When perovskite YGaO3 in #62 is calculated with HSE03+SOC, the calculated minimum direct band gap is 5.572 eV.

When Cr at the vanadium position (Cr_V) in Ca3VN3 in #63 (sublattice concentration 1/4) is calculated with r2SCAN meta-GGA, the ΔE_sub is 1.22 eV.

When N at the O position (N_O) (site 2 of 2) in LiLa2AuO2Te2 in #115 (sublattice concentration 1/8) is calculated with SevenNet-l3i5 (machine-learned potential), the ΔE_sub is 3.94 eV.

We ran optB88-vdW on a (110) film of PtAl (thickness ≈ 9 Å, Si substituted for the outermost Al) and found that its workfunction is 5.13 eV.

When Ru2Pt3 in #166 is calculated with HSEsol, the DOS within ~0.2 eV of EF is 0.833 states/eV per atom.

We ran HSE06 hybrid DFT on a (001) film of MgCd4O5 (~9 Å thick) and found that its calculated E_gap is 1.62 eV.

We ran PBEsol+DMFT on Zr5MnSb3 in P63/mcm and found that its largest long-lived d-shell local moment in the paramagnetic state is 3.074 Bohr magnetons and its largest instantaneous d-shell magnetic moment is 3.353 Bohr magnetons.

We ran PET-MAD-S 1.6 (machine-learned potential) on a neutral Hf vacancy (3-fold site) in Hf3AlC2 MAX phase in P63/mmc (36-atom cell, from the pure elements) and found that its defect formation enthalpy ΔHf is 5.00 eV.

We ran r2SCAN meta-GGA on HgGa4As4S (11-20) in #160 (6.0 Å thin film) and found that its surface energy σ is 0.63 J/m2.

When B2 VRu is calculated with DFT-LDA, the DOS within ~0.4 eV of EF is 1.550 states/eV per atom.

We ran r2SCAN meta-GGA on Hf3TiP5 in #8 and found that its ρ is 7.216 g/cc, its average distance from each atom to its closest neighbor is 2.534 Å, its cell parameter a is 11.46 Å, its unit-cell edge length b is 5.163 Å, its cell parameter along the c axis is 8.082 Å and its lattice angle β of the conventional cell is 134.7 degrees.

We ran DFT (PBEsol) on HfTiCrIr in I4/mmm and found that its calculated E_gap is 0.00 eV.

We ran mBJ on Mg at the Si position (Mg_Si) in hafnon (HfSiO4) (sublattice concentration 1/6) and found that its calculated max. energy gap near EF is 5.474 eV and its calculated E_gap (HOMO-LUMO) is 0.000 eV. Experimentally, undoped HfSiO4 (amorphous) has a band gap of 6.0 eV.

When Cs3H2Br in #164 is calculated with r2SCAN0, the calculated max. energy gap near EF is 4.576 eV and the calculated E_gap (HOMO-LUMO) is 4.576 eV.

We ran r2SCAN meta-GGA on S at the Br position (S_Br) in CsGeBiBr6 in #149 (sublattice concentration 1/18) and found that its total magnetic moment per cell is 0.999 Bohr magnetons and its maximum spin magnetic moment on a single atom is 0.268 Bohr magnetons.

We ran GAM on C14 Laves phase ScTc2 (10-10) in #194 (9.0 Å thin film) and found that its DOS within ~0.2 eV of EF is 0.938 states/eV per atom.

We ran RS-DDH on neutral O at an interstitial site (O_i) in Cd3Se2Te in #119 (30-atom simulation cell) and found that its calculated max. energy gap near EF is 1.328 eV and its calculated E_gap (HOMO-LUMO) is 1.328 eV.

We ran SevenNet-l3i5 (machine-learned potential) on Y4NiPd3As4 in #6 and found that its atomic volume is 19.1 A^3/atom.

When CsRbCdPb in #40 is calculated with DFT (PBEsol) (remark: doubtful), the hole effective mass (harmonic mean over directions) is 1.180 m_e.

When Pd2Ag5 in #12 is calculated with MS0, the DOS within ~0.4 eV of EF is 0.288 states/eV per atom.

When VPt2Si3 in #115 is calculated with optPBE-vdW, the magnetization M is 0.13 μB per atom.

We ran HSE06 hybrid DFT on BaAlSnH in #156 and found that its calculated E_gap is 1.06 eV.

We ran r2SCAN meta-GGA on ZrOsAs (10-10) in #189 (5.7 Å thin film) and found that its workfunction is 3.88 eV.

We ran HISS on the (100) surface of Cs3VO2S2 in Imm2 (6.5 Å film) (remark: doubtful: it includes the strain energy of another functional's geometry) and found that its surface energy σ is 0.05 J/m2.